Simulation summary

D022 TaNi3 (I4/mmm)
functional: r2SCAN meta-GGA
average formation energy E_f for a vacancy set: 1.86 eV